Relaxed structures from a DFT study of the reaction WF6 → WF5* + F* (dissociative adsorption) on bare Co(0001)

They can include metastable forms and reference structures, such as a clean host or a free molecule. Learned potentials proposed many of the starting structures, and made any amorphous part.

A slab (Co64F6W, net moment 114.2 μB), relaxed in r2SCAN+rVV10 with the first 32 atoms held:
71
Lattice="9.8533 0 0 -4.9267 8.5332 0 0 0 22.5" pbc="T T F"
Co 0 1.422 6
Co 2.463 1.422 6
Co 4.927 1.422 6
Co 7.39 1.422 6
Co -1.232 3.555 6
Co 1.232 3.555 6
Co 3.695 3.555 6
Co 6.158 3.555 6
Co -2.463 5.689 6
Co 0 5.689 6
Co 2.463 5.689 6
Co 4.927 5.689 6
Co -3.695 7.822 6
Co -1.232 7.822 6
Co 1.232 7.822 6
Co 3.695 7.822 6
Co 1.232 0.711 8.001
Co 3.695 0.711 8.001
Co 6.158 0.711 8.001
Co 8.622 0.711 8.001
Co 0 2.844 8.001
Co 2.463 2.844 8.001
Co 4.927 2.844 8.001
Co 7.39 2.844 8.001
Co -1.232 4.978 8.001
Co 1.232 4.978 8.001
Co 3.695 4.978 8.001
Co 6.158 4.978 8.001
Co -2.463 7.111 8.001
Co 0 7.111 8.001
Co 2.463 7.111 8.001
Co 4.927 7.111 8.001
Co 7.384 1.42 10.034
Co 1.223 3.56 10.042
Co 3.692 3.56 10.043
Co -2.47 5.653 10.044
Co -3.751 7.849 10.039
Co -1.189 7.848 10.038
Co -0.007 1.429 10.057
Co 2.458 1.415 10.084
Co 4.921 1.428 10.058
Co -1.234 3.561 10.073
Co 6.148 3.561 10.073
Co -0.026 5.703 10.098
Co 2.458 5.69 10.05
Co 4.941 5.703 10.098
Co 1.223 7.814 10.077
Co 3.691 7.814 10.075
Co -2.469 7.104 11.8
Co 1.262 0.725 12.048
Co 3.655 0.725 12.048
Co 6.146 0.716 11.965
Co 8.622 0.716 11.964
Co 0.017 2.826 11.965
Co 4.899 2.826 11.966
Co 7.384 2.813 11.962
Co 2.458 2.892 11.96
Co 1.233 4.989 11.965
Co 3.684 4.989 11.967
Co 2.459 7.114 11.977
Co -1.221 4.937 12.066
Co 6.139 4.936 12.069
Co -0.013 7.125 12.102
Co 4.929 7.125 12.102
F 2.459 0.221 13.811
W -2.466 6.619 14.061
F -0.583 7.264 14.115
F 5.504 7.263 14.112
F -1.313 5.048 14.178
F 6.235 5.048 14.181
F -2.47 7.193 15.844

A slab (Co64F6W, net moment 114.5 μB), relaxed in r2SCAN+rVV10 with the first 32 atoms held:
71
Lattice="9.8533 0 0 -4.9267 8.5332 0 0 0 22.5" pbc="T T F"
Co 0 1.422 6
Co 2.463 1.422 6
Co 4.927 1.422 6
Co 7.39 1.422 6
Co -1.232 3.555 6
Co 1.232 3.555 6
Co 3.695 3.555 6
Co 6.158 3.555 6
Co -2.463 5.689 6
Co 0 5.689 6
Co 2.463 5.689 6
Co 4.927 5.689 6
Co -3.695 7.822 6
Co -1.232 7.822 6
Co 1.232 7.822 6
Co 3.695 7.822 6
Co 1.232 0.711 8.001
Co 3.695 0.711 8.001
Co 6.158 0.711 8.001
Co 8.622 0.711 8.001
Co 0 2.844 8.001
Co 2.463 2.844 8.001
Co 4.927 2.844 8.001
Co 7.39 2.844 8.001
Co -1.232 4.978 8.001
Co 1.232 4.978 8.001
Co 3.695 4.978 8.001
Co 6.158 4.978 8.001
Co -2.463 7.111 8.001
Co 0 7.111 8.001
Co 2.463 7.111 8.001
Co 4.927 7.111 8.001
Co 7.381 1.428 10.028
Co 1.227 3.557 10.038
Co 3.686 3.561 10.04
Co -2.467 5.641 10.047
Co 2.46 5.692 10.038
Co -3.73 7.843 10.023
Co -1.192 7.849 10.047
Co 0.001 1.421 10.068
Co 2.464 1.402 10.097
Co 4.908 1.431 10.075
Co -1.233 3.557 10.071
Co 6.142 3.567 10.074
Co -0.022 5.701 10.094
Co 4.945 5.699 10.098
Co 1.229 7.823 10.071
Co 3.697 7.822 10.068
Co -2.461 7.109 11.798
Co 6.147 0.733 11.964
Co 8.576 0.738 11.96
Co 0.011 2.832 11.961
Co 2.459 2.839 11.962
Co 7.366 2.844 11.963
Co 4.901 2.86 11.977
Co 1.256 4.964 11.953
Co 3.697 4.985 11.961
Co 2.48 7.108 11.96
Co 1.195 0.731 12.075
Co 3.675 0.715 12.117
Co -1.21 4.943 12.068
Co 6.144 4.994 12.118
Co 0.042 7.111 12.068
Co 4.891 7.132 12.076
F -3.88 7.929 13.731
F 3.288 0.258 14.127
F 6.345 5.555 14.127
W -1.995 6.839 14.07
F -1.221 5.058 14.192
F -0.064 7.058 14.19
F -2.555 7.161 15.826

A slab (Co64F6W, net moment 114.1 μB), relaxed in r2SCAN+rVV10 with the first 32 atoms held:
71
Lattice="9.8533 0 0 -4.9267 8.5332 0 0 0 22.5" pbc="T T F"
Co 0 1.422 6
Co 2.463 1.422 6
Co 4.927 1.422 6
Co 7.39 1.422 6
Co -1.232 3.556 6
Co 1.232 3.556 6
Co 3.695 3.556 6
Co 6.158 3.556 6
Co -2.463 5.689 6
Co 0 5.689 6
Co 2.463 5.689 6
Co 4.927 5.689 6
Co -3.695 7.822 6
Co -1.232 7.822 6
Co 1.232 7.822 6
Co 3.695 7.822 6
Co 1.232 0.711 8.001
Co 3.695 0.711 8.001
Co 6.158 0.711 8.001
Co 8.622 0.711 8.001
Co 0 2.844 8.001
Co 2.463 2.844 8.001
Co 4.927 2.844 8.001
Co 7.39 2.844 8.001
Co -1.232 4.978 8.001
Co 1.232 4.978 8.001
Co 3.695 4.978 8.001
Co 6.158 4.978 8.001
Co -2.463 7.111 8.001
Co 0 7.111 8.001
Co 2.463 7.111 8.001
Co 4.927 7.111 8.001
Co -0.006 1.425 10.05
Co 1.222 3.556 10.044
Co 6.157 3.556 10.046
Co 3.69 7.83 10.044
Co 2.469 1.419 10.069
Co 4.91 1.419 10.072
Co 7.384 1.425 10.05
Co -1.237 3.559 10.05
Co 3.69 3.561 10.054
Co -2.469 5.705 10.071
Co -0.006 5.705 10.069
Co 2.46 5.691 10.053
Co 4.919 5.691 10.054
Co -3.689 7.819 10.069
Co -1.236 7.825 10.147
Co 1.215 7.819 10.07
Co 1.21 0.724 11.958
Co 6.171 0.724 11.961
Co 8.616 0.717 11.977
Co -0.007 2.847 11.977
Co 7.386 2.846 11.979
Co 2.451 2.864 11.964
Co 4.929 2.865 11.968
Co -1.237 4.961 11.96
Co 1.238 4.964 11.964
Co 3.69 4.981 11.979
Co 6.141 4.965 11.968
Co 2.478 7.112 11.964
Co 4.905 7.112 11.965
Co 3.691 0.751 12.071
Co -2.499 7.095 12.072
Co 0.029 7.095 12.071
F 3.675 0.745 14.204
F -2.508 7.103 14.207
F 0.081 7.057 14.183
W -1.199 7.799 15.453
F 5.085 0.173 16.298
F -1.306 6.173 16.303
F -2.439 8.517 16.636

A slab (Co64F6W, net moment 114.8 μB), relaxed in r2SCAN+rVV10 with the first 32 atoms held:
71
Lattice="9.8533 0 0 -4.9267 8.5332 0 0 0 22.5" pbc="T T F"
Co 0 1.422 6
Co 2.463 1.422 6
Co 4.927 1.422 6
Co 7.39 1.422 6
Co -1.232 3.555 6
Co 1.232 3.555 6
Co 3.695 3.555 6
Co 6.158 3.555 6
Co -2.463 5.689 6
Co 0 5.689 6
Co 2.463 5.689 6
Co 4.927 5.689 6
Co -3.695 7.822 6
Co -1.232 7.822 6
Co 1.232 7.822 6
Co 3.695 7.822 6
Co 1.232 0.711 8.001
Co 3.695 0.711 8.001
Co 6.158 0.711 8.001
Co 8.622 0.711 8.001
Co 0 2.844 8.001
Co 2.463 2.844 8.001
Co 4.927 2.844 8.001
Co 7.39 2.844 8.001
Co -1.232 4.978 8.001
Co 1.232 4.978 8.001
Co 3.695 4.978 8.001
Co 6.158 4.978 8.001
Co -2.463 7.111 8.001
Co 0 7.111 8.001
Co 2.463 7.111 8.001
Co 4.927 7.111 8.001
Co -1.231 3.555 10.041
Co 1.22 3.553 10.044
Co 3.684 3.55 10.037
Co -0.008 5.703 10.039
Co 2.461 5.693 10.026
Co 3.679 7.849 10.034
Co -0.011 1.412 10.092
Co 2.456 1.414 10.055
Co 4.926 1.423 10.08
Co 7.389 1.412 10.062
Co 6.16 3.567 10.056
Co -2.484 5.692 10.075
Co 4.938 5.666 10.055
Co -3.686 7.836 10.064
Co -1.241 7.815 10.109
Co 1.217 7.828 10.096
Co 4.921 2.891 11.947
Co -1.22 4.98 11.95
Co 2.485 7.072 11.942
Co 4.883 7.097 11.929
Co 3.711 0.739 12.037
Co 1.257 0.753 12.035
Co 7.385 2.834 11.951
Co -0.01 2.863 11.969
Co 2.462 2.857 11.951
Co 1.217 4.988 11.955
Co 3.659 4.973 11.964
Co -2.463 7.087 12.02
Co 6.152 0.724 12.067
Co 8.599 0.699 12.084
Co 6.14 4.969 12.102
Co 0.023 7.099 12.071
F -0.019 8.531 13.508
F 8.778 0.137 14.108
F 5.744 5.397 14.122
F -2.539 7.146 14.143
W 5.383 7.37 14.094
F 1.225 0.618 14.176
F 4.219 6.703 15.372

A slab (Co64F6W, net moment 114.9 μB), relaxed in r2SCAN+rVV10 with the first 32 atoms held:
71
Lattice="9.8533 0 0 -4.9267 8.5332 0 0 0 22.5" pbc="T T F"
Co 0 1.422 6
Co 2.463 1.422 6
Co 4.927 1.422 6
Co 7.39 1.422 6
Co -1.232 3.555 6
Co 1.232 3.555 6
Co 3.695 3.555 6
Co 6.158 3.555 6
Co -2.463 5.689 6
Co 0 5.689 6
Co 2.463 5.689 6
Co 4.927 5.689 6
Co -3.695 7.822 6
Co -1.232 7.822 6
Co 1.232 7.822 6
Co 3.695 7.822 6
Co 1.232 0.711 8.001
Co 3.695 0.711 8.001
Co 6.158 0.711 8.001
Co 8.622 0.711 8.001
Co 0 2.844 8.001
Co 2.463 2.844 8.001
Co 4.927 2.844 8.001
Co 7.39 2.844 8.001
Co -1.232 4.978 8.001
Co 1.232 4.978 8.001
Co 3.695 4.978 8.001
Co 6.158 4.978 8.001
Co -2.463 7.111 8.001
Co 0 7.111 8.001
Co 2.463 7.111 8.001
Co 4.927 7.111 8.001
Co 7.373 1.42 10.04
Co -1.234 3.553 10.034
Co 1.216 3.557 10.043
Co -0.003 5.707 10.028
Co 3.681 7.832 9.997
Co 0.009 1.418 10.071
Co 2.455 1.41 10.063
Co 4.921 1.424 10.084
Co 3.681 3.566 10.053
Co 6.158 3.566 10.053
Co -2.482 5.701 10.06
Co 2.474 5.681 10.06
Co 4.919 5.664 10.099
Co -3.684 7.84 10.074
Co -1.238 7.822 10.113
Co 1.222 7.826 10.095
Co 8.595 0.712 11.947
Co 7.397 2.816 11.95
Co 4.906 2.886 11.944
Co -1.202 4.974 11.93
Co 1.218 4.99 11.95
Co 2.491 7.109 11.937
Co 4.883 7.143 11.939
Co 2.455 2.839 11.953
Co -0.008 2.851 11.966
Co 6.19 4.936 12.048
Co -2.462 7.082 12.015
Co 1.21 0.733 12.101
Co 3.695 0.75 12.055
Co 6.151 0.724 12.083
Co 3.659 4.985 12.129
Co 0.025 7.101 12.066
F -0.038 8.522 13.511
F 0.849 0.265 14.127
F 3.878 5.55 14.129
W 5.423 6.831 14.108
F -2.501 7.052 14.146
F 6.177 5.043 14.187
F 4.301 7.482 15.431

A slab (Co64F6W, net moment 115 μB), relaxed in r2SCAN+rVV10 with the first 32 atoms held:
71
Lattice="9.8533 0 0 -4.9267 8.5332 0 0 0 22.5" pbc="T T F"
Co 0 1.422 6
Co 2.463 1.422 6
Co 4.927 1.422 6
Co 7.39 1.422 6
Co -1.232 3.555 6
Co 1.232 3.555 6
Co 3.695 3.555 6
Co 6.158 3.555 6
Co -2.463 5.689 6
Co 0 5.689 6
Co 2.463 5.689 6
Co 4.927 5.689 6
Co -3.695 7.822 6
Co -1.232 7.822 6
Co 1.232 7.822 6
Co 3.695 7.822 6
Co 1.232 0.711 8.001
Co 3.695 0.711 8.001
Co 6.158 0.711 8.001
Co 8.622 0.711 8.001
Co 0 2.844 8.001
Co 2.463 2.844 8.001
Co 4.927 2.844 8.001
Co 7.39 2.844 8.001
Co -1.232 4.978 8.001
Co 1.232 4.978 8.001
Co 3.695 4.978 8.001
Co 6.158 4.978 8.001
Co -2.463 7.111 8.001
Co 0 7.111 8.001
Co 2.463 7.111 8.001
Co 4.927 7.111 8.001
Co 7.39 1.423 10.024
Co 1.231 3.551 10.024
Co 3.69 3.558 10.043
Co 2.467 5.692 10.024
Co -0.007 1.423 10.091
Co 2.467 1.403 10.068
Co 4.907 1.427 10.064
Co -1.238 3.563 10.055
Co 6.145 3.57 10.065
Co -2.469 5.665 10.072
Co -0.019 5.7 10.087
Co 4.945 5.696 10.067
Co -3.712 7.832 10.059
Co -1.214 7.839 10.072
Co 1.222 7.824 10.055
Co 3.691 7.828 10.091
Co 6.159 0.736 11.947
Co 2.46 2.834 11.949
Co 7.37 2.831 11.947
Co 0.017 2.875 11.943
Co 1.266 4.958 11.942
Co 3.703 4.987 11.948
Co -2.452 7.105 11.923
Co 2.445 7.081 11.943
Co 4.915 2.851 11.97
Co -1.208 4.936 12.047
Co 0.048 7.112 12.047
Co 1.212 0.709 12.061
Co 3.664 0.726 12.103
Co 8.585 0.732 12.059
Co 6.13 4.998 12.103
Co 4.918 7.13 12.059
F 9.787 0.038 13.518
F 3.293 0.252 14.119
F 6.357 5.554 14.119
W -1.934 6.806 14.119
F -1.185 5.022 14.193
F -0.015 7.051 14.193
F -3.012 7.427 15.49

A slab (Co64F6W, net moment 114.9 μB), relaxed in r2SCAN+rVV10 with the first 32 atoms held:
71
Lattice="9.8533 0 0 -4.9267 8.5332 0 0 0 22.5" pbc="T T F"
Co 0 1.422 6
Co 2.463 1.422 6
Co 4.927 1.422 6
Co 7.39 1.422 6
Co -1.232 3.556 6
Co 1.232 3.556 6
Co 3.695 3.556 6
Co 6.158 3.556 6
Co -2.463 5.689 6
Co 0 5.689 6
Co 2.463 5.689 6
Co 4.927 5.689 6
Co -3.695 7.822 6
Co -1.232 7.822 6
Co 1.232 7.822 6
Co 3.695 7.822 6
Co 1.232 0.711 8.001
Co 3.695 0.711 8.001
Co 6.158 0.711 8.001
Co 8.622 0.711 8.001
Co 0 2.844 8.001
Co 2.463 2.844 8.001
Co 4.927 2.844 8.001
Co 7.39 2.844 8.001
Co -1.232 4.978 8.001
Co 1.232 4.978 8.001
Co 3.695 4.978 8.001
Co 6.158 4.978 8.001
Co -2.463 7.111 8.001
Co 0 7.111 8.001
Co 2.463 7.111 8.001
Co 4.927 7.111 8.001
Co 0.009 1.418 10.046
Co -1.237 3.553 10.04
Co 3.692 3.557 10.035
Co 6.153 3.558 10.04
Co 0.013 5.669 10.045
Co 2.465 1.413 10.086
Co 4.917 1.406 10.084
Co 7.376 1.424 10.056
Co 1.231 3.572 10.065
Co -2.466 5.709 10.053
Co 2.437 5.695 10.09
Co 4.923 5.701 10.055
Co -3.705 7.828 10.086
Co -1.258 7.847 10.067
Co 1.243 7.838 10.068
Co 3.693 7.814 10.074
Co 8.612 0.745 11.942
Co -0.032 7.087 11.927
Co 1.22 0.762 12.041
Co 6.182 0.754 12.045
Co -0.004 2.848 11.955
Co 2.459 2.853 11.956
Co 4.909 2.861 11.957
Co 7.395 2.872 11.958
Co 6.154 4.944 11.955
Co -1.255 4.972 11.955
Co 3.696 4.966 11.952
Co 2.5 7.111 12.037
Co 4.898 7.078 12.028
Co 3.711 0.725 12.085
Co 1.207 4.971 12.109
Co -2.432 7.059 12.052
F -3.716 7.817 13.428
F 3.872 0.178 14.095
F 0.824 5.416 14.128
W 0.463 7.391 14.093
F 6.172 0.636 14.178
F 2.394 7.16 14.171
F -0.729 6.728 15.345
